DFT results

Within PBE0-D3(BJ) on r²SCAN+rVV10 geometries, the reaction Ga-O + H2 → Ga-H + H-O of one molecule with one Ga-O bond in amorphous InGaZnO4 (at the bond with the lowest transition state found) (remark: barely checked against measurements; a learned potential made the glass; probably about 0.2 eV too low, to judge by coupled cluster on molecules; the search is unsure in glasses with a metal; reducing the cations instead may be far more favourable; the attacked bond doesn't fully break; includes the molecule's move from another atom, where it may react more easily) is found to have an activation energy Ea from the lowest-energy pre-reaction state at the bond of 0.13 eV.
the gas-phase dissociation Me2SO⁺ → CH3SO + CH3⁺ (parent molecule: dimethyl sulfoxide) was studied in ωB97M-V//ωB97X-D3(BJ) (remark: not checked against measurements), where its dissociation energy D_0 equals 3.24 eV.
Within r²SCAN, the Σ29 (520)[001] symmetric tilt grain boundary in CsCl-type RuAl (remark: a lower structure may exist) is found to have a radius of the largest sphere that contains no nucleus of 2.15 angstrom.
Within rev-vdW-DF2//r²SCAN+rVV10, the etch reaction CoCl2(s) + 2 H2(g) → CoH2(g) + 2 HCl(g) of CoCl2 bulk phase (R-3m) (remark: only r2SCAN+rVV10 has a lab check's verdict) is found to have an overall reaction energy per atom removed of 5.15 eV.
a single W vacancy in amorphous Ni55W45 (mean across local environments, one per site) was studied in PBEsol on r²SCAN geometries (remark: not checked against measurements; a learned potential made the glass; only 1 site gave a value; sites were chosen for an easy hop of the host's atom), where its vacancy formation energy relative to bulk W equals 1.93 eV.
Within HSE, an O vacancy near the interface of HfO2 on SiO2 on Si(001) (in amorphous HfO2, 1.1 Å from the first SiO2/HfO2 interface (interface 2), site coordinated by 3 Hf) (remark: one site in one model) is found to have a M_tot (spin) for charge state +2 of 0.00 μB and a d(Hf–Hf), shortest across the vacancy in the +2 charge state of 3.66 angstrom.
Within rev-vdW-DF2, the reaction (MeCp)* → cyclo[C(CH2)CHCHCHCH]* + H* on Al/Sc-terminated Al3Sc(111) (remark: this method missed its lab check) is found to have a transition-state energy relative to the adsorbed reactant of 1.32 eV.
[ReO2F3(HF)](aq) + HF ⇌ [ReOF5(H2O)](aq) was studied in LC-ωPBE-D3(BJ)/SMD//B3LYP-D4 with no outer waters (remark: not checked against measurements, and ωB97M-V/SMD's mean absolute error on binding constants is 8.1 log units), where its log K value for the reaction at 25 °C equals -14.6.
Within LAK on r²SCAN geometries, an O atom (bonded to 4 In; 2.66 Å from the defect) at interstitial H (charge -1; as a hydroxyl; nearest metals In at 2.5 Å, In at 2.6 Å, In at 2.6 Å, In at 2.7 Å and In at 3.0 Å) in amorphous indium zinc oxide with an atomic In:Zn ratio of 5:1 (remark: such values missed their lab check; a learned potential made the glass; it may ionize in a larger cell; metals trap two of the electrons, and in HSE06 such forms are almost never as stable as charge +1; includes a lasting rearrangement of the glass) is found to have a ¹⁷O C_Q of -2.39 MHz.
the (10-13) twin in WC-type TaN was studied in GGA-PBEsol (remark: not checked against measurements), where its work of separation into two free surfaces equals 4.79 J m-2.
Within HISS, a Ca atom occupying a Ga lattice site next to a N monovacancy in wurtzite gallium(III) nitride (total magnetization (μB): 0 for q = +2, 1 for q = +1) (remark: such barriers missed their lab check, and real ones can be far lower) is found to have a Marcus barrier for electron capture in charge state +2 of 0.90 eV, an Eb,p (classical, CC diagram, q = +1 before capture) of 0.05 eV and an activation barrier for capture of a hole at charge +1, Marcus model of 0.03 eV.
Within harmonic transition-state theory on r²SCAN+rVV10//rev-vdW-DF2, the reaction Rh(Cp)* → Rh* + (Cp)* on Al/Rh-terminated RhAl(110) (remark: the same calculation in rev-vdW-DF2 missed its lab check on barriers; a much lower path may exist; DFT didn't follow the whole path) is found to have a log₁₀ of the forward rate constant kf (s⁻¹) at 200 °C of -7.8, a log₁₀ of the forward rate constant kf (s⁻¹) at 300 °C of -4.2, a log₁₀ of the forward rate constant kf (s⁻¹) at 400 °C of -1.7 and a common logarithm of the rate constant of the back reaction in s⁻¹ per site, at 300 °C and unit coverages of 3.8.
the gas-phase reaction NiF2 → NiF + F was studied in a collision-limit estimate on ωB97M(2)//PBE0-D3(BJ) with Lindemann falloff (remark: not checked against measurements; the program warned about an electronic state), where its log10(k_max / s⁻¹) at 300 °C in 100 Pa N2, with k_max an upper bound on the rate constant equals -31.3.
Within B3LYP-D4/C-PCM, the reaction intermediate for Si–O bond cleavage by OH⁻ in the SiO2 cluster model Si(OH)2F-OSiH3 in aqueous solution (3 further explicit waters, etchant at 1 mol/L, associative path; at this point: adduct) is found to have a Si-O bond distance (bond to the leaving group) of 1.743 angstrom.
Within HSE06 on r²SCAN geometries, a Zn atom (bonded to 4 O; 3.46 Å from the defect) at interstitial H (charge -1; as a hydroxyl; nearest metals Zn at 2.4 Å, Ga at 2.4 Å, Zn at 2.6 Å, Ga at 2.9 Å and Zn at 3.2 Å) in amorphous In-Ga-Zn-O (In:Ga:Zn = 1:3:6) (remark: such values missed their lab check; a learned potential made the glass; it may ionize in a larger cell; metals trap two of the electrons, and in HSE06 such forms are almost never as stable as charge +1) is found to have a ⁶⁷Zn C_Q of 14.5 MHz.
Bis(ethylcyclopentadienyl)ruthenium adsorbed on a full inhibitor layer of butyl(dimethylamino)dimethylsilane (bound by SiMe2(nBu)(NMe2) + H* → SiC6H15* + C2H7N; 2.1 per nm²), less one molecule per cell, on amorphous SiO2 surface bearing 4.1 OH groups per nm² (lateral cell area: 1.45 nm²) was studied in r²SCAN+rVV10 (remark: one patch of a glass that a learned potential made; the slab has a lower form), where its minimum Ru(molecule)–H(surface) distance equals 2.60 angstrom, its h(Ru) of the precursor above the uppermost heavy atom of the unperturbed layer equals -1.7 angstrom and its Q_Bader(adsorbate) equals 0.06 e.
Within RPBE//rev-vdW-DF2, CH3CH2CH* → CH3CH2C* + H* on Ni/Si-terminated NiSi(111) (remark: not checked against measurements) is found to have a reaction energy at infinite separation of the adsorbed species of 0.10 eV.
the La-Ni-Zn compound La2Ni2Zn (Immm) (structure optimized with r2SCAN, axes chosen so that c > b > a) was studied in HSE, where its ⟨vF⟩ equals 4.98 ×10⁵ m/s.
SiI2 adsorbed on Si-terminated TaSi2(10-12) was studied in optB88-vdW//rev-vdW-DF2 (remark: the same calculation in rev-vdW-DF2 missed its lab check on binding energies; some starts fell apart, so it may be short-lived), where its harmonic free energy of adsorption at 10 Pa and 200 °C equals -0.83 eV, its harmonic free energy of adsorption at 10 Pa and 300 °C equals -0.56 eV and its harmonic free energy of adsorption at 10 Pa and 400 °C equals -0.29 eV.
Ta single atom on defective free-standing 1H-WSe2 monolayer with a four-atom vacancy (1 W + 3 neighbouring Se) cut from the upper side was studied in RPBE on r²SCAN+rVV10 geometries (remark: not checked against measurements; leaving the opening costs more; this method shows no barrier at that structure), where its penetration barrier from above, relative to the landing site equals -0.04 eV.
An ordered monolayer of the carboxylic acid C5H10O2 (R-COOH → RCOO* + H*, R = butyl, H* on a surface anion) on pristine α-Al2O3(0001) (areal density 5.11 nm⁻², 1-molecule supercell) was studied in BEEF-vdW on rev-vdW-DF2 geometries (remark: this kind of calculation missed its lab check; such changes were mostly too negative), where its work function shift ΔΦ on coating (vacuum-level step, excluding band bending) equals -0.24 eV.
Within r²SCAN with HSE06 band edges, a S atom occupying an O lattice site in α-niobium dioxide (I41/a) (16f site, 3-fold Nb coordination, ⟨d⟩ = 2.04 Å) (remark: a lower state may be missing; a further charge may be stable) is found to have an only thermodynamically stable charge state of 0.00 e.
the reaction GeI4(g) + e⁻ → GeI3⁺(g) + I(g) + 2e⁻ was studied in r²SCAN-D4//ωB97X-D3(BJ) (remark: not checked against measurements), where its thermochemical reaction threshold ΔE(0 K) equals 9.83 eV.
electron-impact ion-pair formation from gas-phase WO2H giving WO2⁺ and H⁻ was studied in r²SCAN-D4//ωB97X-D3(BJ) (remark: not checked against measurements), where its thermochemical reaction threshold ΔE(0 K) equals 11.35 eV.